Simulation summary

NiAs-type TiS, Li_Ti, 1 in 18; r2SCAN meta-GGA; lattice parameter along the a axis 3.305 Å; unit-cell parameter c 6.331 Å; average bond length at the dopant site (6 nearest neighbors) 2.494 Å; relative change in volume per atom 0.961 %
Ag2CdSnS4 in Pm, P substituting for S (site 2 of 4), 1 in 16; r2SCAN meta-GGA; lattice parameter along the a axis 6.783 Å; cell parameter along the b axis 3.993 Å; unit-cell parameter c 7.276 Å; average bond length at the dopant site (4 nearest neighbors) 2.479 Å; relative change in volume per atom -0.761 %
fergusonite YNbO4 in C2/c, Sr substituting for Nb, 1 in 4; r2SCAN meta-GGA; lattice parameter along the a axis 7.381 Å; cell parameter along the b axis 11.12 Å; unit-cell parameter c 5.314 Å; average bond length at the dopant site (4 nearest neighbors) 2.396 Å; relative change in volume per atom 4.953 %
Fe2Co5Ni2Si in P4/mmm; GGA-PBEsol; lattice parameter along the a axis 2.510 Å; unit-cell parameter c 16.70 Å; volumetric mass density 8.711 g/cm³; average nearest-neighbor distance 2.415 Å; minimum distance between any two atoms 2.316 Å